Simulation summary

* zinc-blende indium monoarsenide [F-43m], interstitial boron (B_i), N_defect = 1e20 cm^-3, charge state +1, free-carrier scattering omitted: r2SCAN + T-matrix and Boltzmann transport (remark: this method missed its lab check on dopants that give free carriers; the defect's scattering is probably a little low; the host's gap nearly or wholly closes in this functional) phonon thermal conductivity at 300 K with mean free paths limited to 20 nm by boundary scattering 2.50 W m-1 K-1, phonon thermal conductivity at 300 K with mean free paths limited to 100 nm by boundary scattering 4.31 W m-1 K-1, phonon thermal conductivity at 300 K with mean free paths limited to 1000 nm by boundary scattering 6.78 W m-1 K-1
* zinc-blende GaSb [F-43m], interstitial H, charge +1, no free-carrier scattering, 1e20 defects/cm³: r2SCAN + T-matrix and Boltzmann transport (remark: this method missed its lab check on dopants that give free carriers; the defect's scattering is probably a little low; rough, as an atom is too loosely held to be harmonic) phonon thermal conductivity at 300 K with mean free paths limited to 20 nm by boundary scattering 3.99 W m-1 K-1, phonon thermal conductivity at 300 K with mean free paths limited to 100 nm by boundary scattering 8.54 W m-1 K-1, phonon thermal conductivity at 300 K with mean free paths limited to 1000 nm by boundary scattering 16.9 W m-1 K-1
* ZnInGaO4 (IGZO) [R3m], boron atom occupying an indium lattice site (B_In), ordered supercell, q = +3, 1 unpaired electron, off-site B, no phonon–carrier scattering, direction-averaged: HSE06 (partly with r2SCAN force constants) + T-matrix and Boltzmann transport (remark: the same calculation in r2SCAN missed its lab check on dopants that give free carriers; the defect's scattering is probably a little low; leaves out scattering by the defect's spin or reorientation; the real, disordered material conducts heat much less well) lattice thermal conductivity κ_L (300 K, 1e17 defects/cm³) 24.6 W m-1 K-1, 300 K lattice thermal conductivity at a defect density of 1E18 cm-3 24.4 W m-1 K-1, lattice heat conductivity for 1 × 10¹⁹ defects per cubic centimeter at 300 K 22.8 W m-1 K-1, κ_latt(300 K) at a defect concentration of 1×10²⁰ cm⁻³ 15.7 W m-1 K-1, lattice thermal conductivity κ_L (300 K, 1e21 defects/cm³) 6.92 W m-1 K-1
* diamond cubic elemental silicon, substitutional tellurium (Te_Si), neutral charge state, defect density 1×10²⁰ cm⁻³: HSE06 (partly with r2SCAN force constants) + T-matrix and Boltzmann transport (remark: the same calculation in r2SCAN missed its lab check; rough, as its electronic state depends on the k-points; the force constants are rough) κ_L (300 K, defect mass perturbation only) 76.8 W m-1 K-1, lattice thermal conductivity at 300 K with defect scattering from force-constant changes only 84.4 W m-1 K-1
* zinc-blende indium monophosphide, potassium atom occupying an indium lattice site (K_In), charge state -2, off-center K, free-carrier scattering neglected, defect concentration 1×10²⁰ cm⁻³: r2SCAN + T-matrix and Boltzmann transport (remark: this method missed its lab check on dopants that give free carriers) κ_L (300 K, defect mass perturbation only) 37.6 W m-1 K-1
* 4H-SiC [P63mc], interstitial Ni, 4H polytype, charge +1, 1 unpaired electron, no free-carrier scattering, 1e20 defects/cm³, averaged over directions: r2SCAN + T-matrix and Boltzmann transport (remark: this method missed its lab check on dopants that give free carriers; the defect's scattering is probably a little low; leaves out scattering by the defect's spin or reorientation; rough, as its electronic state depends on the k-points) phonon thermal conductivity at 300 K with mean free paths limited to 20 nm by boundary scattering 24.3 W m-1 K-1, phonon thermal conductivity at 300 K with mean free paths limited to 100 nm by boundary scattering 49.3 W m-1 K-1, phonon thermal conductivity at 300 K with mean free paths limited to 1000 nm by boundary scattering 79.4 W m-1 K-1
* α-aluminum(III) oxide, vanadium atom occupying an aluminum lattice site, 1×10^20 uncharged defects per cm³, each with 2 unpaired electrons, mean over directions: HSE06 (partly with r2SCAN force constants) + T-matrix and Boltzmann transport (remark: the same calculation in r2SCAN missed its lab check; leaves out scattering by the defect's spin or reorientation) phonon thermal conductivity at 300 K with mean free paths limited to 20 nm by boundary scattering 12.1 W m-1 K-1, phonon thermal conductivity at 300 K with mean free paths limited to 100 nm by boundary scattering 19.9 W m-1 K-1, phonon thermal conductivity at 300 K with mean free paths limited to 1000 nm by boundary scattering 29.2 W m-1 K-1
* rutile SnO2 [P42/mnm], interstitial Cu, charge +2, 1 unpaired electron, no free-carrier scattering, 1e20 defects/cm³: PBEsol (partly with r2SCAN force constants) + T-matrix and Boltzmann transport (remark: the same calculation in r2SCAN missed its lab check on dopants that give free carriers; the defect's scattering is probably a little low; leaves out scattering by the defect's spin or reorientation) κ_L (⊥ c, 300 K) 20.9 W m-1 K-1, lattice thermal conductivity along the c axis at 300 K 30.4 W m-1 K-1
* bixbyite diindium trioxide, phosphorus atom occupying an oxygen lattice site (P_O), q = +3, off-site relaxation to a geometry resembling P_i + neighboring vacancy, w/o free-carrier scattering: PBEsol (partly with r2SCAN force constants) + T-matrix and Boltzmann transport (remark: the same calculation in r2SCAN missed its lab check on dopants that give free carriers; the defect's scattering is probably a little low; rough, as it's largely extrapolated to long waves) lattice thermal conductivity κ_L (300 K, 1e21 defects/cm³) 2.96 W m-1 K-1
* beta-Si3N4 [P63/m], C on N's site, 2c (on the threefold axis) N site, charge +1, C relaxed off the site, no free-carrier scattering, 1e20 defects/cm³, averaged over directions: r2SCAN + T-matrix and Boltzmann transport (remark: this method missed its lab check on dopants that give free carriers; the defect's scattering is probably a little low; this method makes the pure crystal's conductivity far too high) phonon thermal conductivity at 300 K with mean free paths limited to 20 nm by boundary scattering 20.2 W m-1 K-1, phonon thermal conductivity at 300 K with mean free paths limited to 100 nm by boundary scattering 45.5 W m-1 K-1, phonon thermal conductivity at 300 K with mean free paths limited to 1000 nm by boundary scattering 92.6 W m-1 K-1
* sphalerite zinc telluride, germanium atom occupying a tellurium lattice site (Ge_Te), N_defect = 1e20 cm^-3, charge state -2, free-carrier scattering omitted: PBEsol (partly with r2SCAN force constants) + T-matrix and Boltzmann transport (remark: the same calculation in r2SCAN missed its lab check on dopants that give free carriers; the change in the bonds probably reaches beyond the atoms calculated) κ_L (300 K, defect mass perturbation only) 20.0 W m-1 K-1
* wurtzite zinc monoxide, gold atom occupying a zinc lattice site (Au_Zn), orientationally averaged, 1×10²⁰ cm⁻³ defects in the +1 charge state, Au displaced from the lattice site on relaxation, without phonon–carrier scattering: HSE06 (partly with r2SCAN force constants) + T-matrix and Boltzmann transport (remark: the same calculation in r2SCAN missed its lab check on dopants that give free carriers; the defect's scattering is probably a little low) lattice thermal conductivity at 300 K with defect scattering from force-constant changes only 40.3 W m-1 K-1
* 2H-aluminium nitride, tungsten atom occupying an aluminum lattice site (W_Al), spin-1/2 defect with q = +2, phonon-electron scattering omitted, mean over crystal directions: HSE06 (partly with r2SCAN force constants) + T-matrix and Boltzmann transport (remark: the same calculation in r2SCAN missed its lab check on dopants that give free carriers; the defect's scattering is probably a little low; leaves out scattering by the defect's spin or reorientation; from a small supercell, whose images affect the defect strongly; the force constants are rough) lattice thermal conductivity κ_L (300 K, 1e17 defects/cm³) 336 W m-1 K-1, 300 K lattice thermal conductivity at a defect density of 1E18 cm-3 311 W m-1 K-1, lattice heat conductivity for 1 × 10¹⁹ defects per cubic centimeter at 300 K 225 W m-1 K-1, κ_latt(300 K) at a defect concentration of 1×10²⁰ cm⁻³ 90.8 W m-1 K-1
* zinc-blende gallium monoarsenide [F-43m], tantalum atom occupying a gallium lattice site (Ta_Ga), N_defect = 1e20 cm^-3, charge state +2, free-carrier scattering omitted: PBEsol (partly with r2SCAN force constants) + T-matrix and Boltzmann transport (remark: the same calculation in r2SCAN missed its lab check on dopants that give free carriers; the defect's scattering is probably a little low; from a small supercell, whose images affect the defect strongly) lattice thermal conductivity at 300 K with defect scattering from force-constant changes only 20.3 W m-1 K-1
* c-boron monophosphide, interstitial cobalt (Co_i), charge state +1, 2 unpaired electrons, free-carrier scattering neglected, defect concentration 1 × 10²⁰ cm⁻³: r2SCAN + T-matrix and Boltzmann transport (remark: this method missed its lab check on dopants that give free carriers; leaves out scattering by the defect's spin or reorientation) phonon thermal conductivity at 300 K with mean free paths limited to 20 nm by boundary scattering 27.5 W m-1 K-1, phonon thermal conductivity at 300 K with mean free paths limited to 100 nm by boundary scattering 61.0 W m-1 K-1, phonon thermal conductivity at 300 K with mean free paths limited to 1000 nm by boundary scattering 103 W m-1 K-1
* α-gallium mononitride, lead atom occupying a gallium lattice site (Pb_Ga), -1 charge state, excluding phonon scattering by free carriers, isotropic average: r2SCAN + T-matrix and Boltzmann transport (remark: this method missed its lab check on dopants that give free carriers; the defect's scattering is probably a little low) lattice thermal conductivity κ_L (300 K, 1e17 defects/cm³) 238 W m-1 K-1, 300 K lattice thermal conductivity at a defect density of 1E18 cm-3 222 W m-1 K-1, lattice heat conductivity for 1 × 10¹⁹ defects per cubic centimeter at 300 K 170 W m-1 K-1, κ_latt(300 K) at a defect concentration of 1×10²⁰ cm⁻³ 75.0 W m-1 K-1